{"formula": "hydrogenated amorphous silicon carbide (SiC:H) with 42% H (modelled as Si40C44H60)", "case": "reaction Si-C + HBr → Si-Br + H-C of one molecule with one Si-C bond, at one 1.88 Å bond picked as typical, with the attacked Si bonded to 3 C and 1 Si, and the leaving C to 2 H and 2 Si at angles of 101°, 113° and 116° to the bond", "xc": "PBE0-D3(BJ) on r2SCAN+rVV10 geometries", "remark": "the same calculation in r2SCAN+rVV10 missed its lab check on reaction energies; the glass is a bond-switching model", "reaction energy relative to the gas-phase molecule and the pristine glass (negative = exothermic) [eV]": 0.10}
{"formula": "a-SiBCN (8 at.% H, Si28B24N54C8H10 supercell)", "case": "reaction B-N + HBr → B-Br + H-N of one molecule with one B-N bond, at one 1.45 Å bond picked for a low transition state, with the attacked B bonded to 3 N, and the leaving N to 1 H and 2 B at angles of 104° and 118° to the bond", "xc": "r2SCAN+rVV10", "remark": "this method missed its lab check on reaction energies; the glass is a bond-switching model; this glass's gap and easiest reactions may be those of defects; the molecule splits at another bond first; the attacked bond doesn't fully break", "reaction energy relative to the gas-phase molecule and the pristine glass (negative = exothermic) [eV]": -1.61}